formula  system  functional  remark  result
decomposition of surface-bound NHNH to surface-bound NHN and hydrogen adatom on Mo(110)  -  harmonic transition-state theory on r²SCAN+rVV10//rev-vdW-DF2  the same calculation in rev-vdW-DF2 missed its lab check on barriers  log10 of the forward rate coefficient in s⁻¹ at 200 °C 2.3; log10 of the forward rate coefficient in s⁻¹ at 300 °C 4.3; log10 of the forward rate coefficient in s⁻¹ at 400 °C 5.7; log10 of the site-normalized backward rate constant in s⁻¹ at unit coverages, 300 °C -1.8; log10 γ at 300 °C, γ = reaction probability per gas-surface collision 0.0
the reaction Zn(C2H5)(hfac)* → Zn(hfac)* + C2H5* on Ru(0001)  hfac: hexafluoroacetylacetonate  harmonic transition-state theory on optB88-vdW//rev-vdW-DF2  the same calculation in rev-vdW-DF2 missed its lab check on barriers; no saddle, as the path falls straight to the products  log10 of the forward rate coefficient in s⁻¹ at 200 °C 8.5; log10 of the forward rate coefficient in s⁻¹ at 300 °C 9.0; log10 of the forward rate coefficient in s⁻¹ at 400 °C 9.4; log10 of the site-normalized backward rate constant in s⁻¹ at unit coverages, 300 °C 7.6; log10 γ at 300 °C, γ = reaction probability per gas-surface collision 0.0
dissociation of adsorbed CH2CC into CHCC* and H* on Si-terminated t-MoSi2(112) (tetragonal)  -  harmonic transition-state theory on optB88-vdW//rev-vdW-DF2  the same calculation in rev-vdW-DF2 missed its lab check on barriers  log10 of the forward rate coefficient in s⁻¹ at 200 °C 4.2; log10 of the forward rate coefficient in s⁻¹ at 300 °C 5.8; log10 of the forward rate coefficient in s⁻¹ at 400 °C 6.9; log10 of the site-normalized backward rate constant in s⁻¹ at unit coverages, 300 °C 1.1
decomposition of surface-bound CH3N to surface-bound CH3 and nitrogen adatom on Ir(111)  -  harmonic transition-state theory on RPBE//rev-vdW-DF2  -  log10 of the forward rate coefficient in s⁻¹ at 200 °C -5.3; log10 of the forward rate coefficient in s⁻¹ at 300 °C -2.0; log10 of the forward rate coefficient in s⁻¹ at 400 °C 0.3; log10 of the site-normalized backward rate constant in s⁻¹ at unit coverages, 300 °C -0.1
decomposition of surface-bound CHCHO to surface-bound C2H2 and oxygen adatom on Co(0001)  -  harmonic transition-state theory on r²SCAN+rVV10//rev-vdW-DF2  the same calculation in rev-vdW-DF2 missed its lab check on barriers  log10 of the forward rate coefficient in s⁻¹ at 200 °C 4.8; log10 of the forward rate coefficient in s⁻¹ at 300 °C 6.3; log10 of the forward rate coefficient in s⁻¹ at 400 °C 7.3; log10 of the site-normalized backward rate constant in s⁻¹ at unit coverages, 300 °C -1.8
decomposition of an adsorbed EtCp ligand to adsorbed cyclo[C(CHCH3)CHCHCHCH] and adsorbed H on Rh(111)  -  harmonic transition-state theory on r²SCAN+rVV10//rev-vdW-DF2  the same calculation in rev-vdW-DF2 missed its lab check on barriers; the slab's lower magnetic state isn't used  log10 of the forward rate coefficient in s⁻¹ at 200 °C 10.7; log10 of the forward rate coefficient in s⁻¹ at 300 °C 11.1; log10 of the forward rate coefficient in s⁻¹ at 400 °C 11.4; log10 of the site-normalized backward rate constant in s⁻¹ at unit coverages, 300 °C 5.6
HCN* dissociation to CH* and N* on NiSi(010) with mixed Ni/Si termination (indexed with b < a < c)  -  harmonic transition-state theory on rev-vdW-DF2  this method missed its lab check on barriers  log10 of the forward rate coefficient in s⁻¹ at 200 °C 1.9; log10 of the forward rate coefficient in s⁻¹ at 300 °C 3.8; log10 of the forward rate coefficient in s⁻¹ at 400 °C 5.1; log10 of the site-normalized backward rate constant in s⁻¹ at unit coverages, 300 °C -3.0; log10 γ at 300 °C, γ = reaction probability per gas-surface collision 0.0
conversion of adsorbed Ti(NH2)I3 to adsorbed Ti(HI)(NH)I2 on the N/Ti-terminated TiN(100) surface  -  harmonic transition-state theory on rev-vdW-DF2  this method missed its lab check on barriers  log10 of the forward rate coefficient in s⁻¹ at 200 °C -10.3; log10 of the forward rate coefficient in s⁻¹ at 300 °C -6.0; log10 of the forward rate coefficient in s⁻¹ at 400 °C -3.0; log10 of the reverse rate constant in s⁻¹ at 300 °C 11.1